Computed values

Crystal & Case & Theory & Remark & Result \\
\hline
atomic F adsorbed on bare RuAl(110) & coverage 1.00 per nm² & vdW-DF2 & - & shortest F-Al bond length between adsorbate and surface 1.76 Å \\
gas-phase ion-pair formation e⁻ + SiCpF2 → SiCpF⁺ + F⁻ + e⁻ & - & ωB97M-V//ωB97X-D3(BJ) & not checked against measurements & thermodynamic threshold energy at 0 K 9.10 eV \\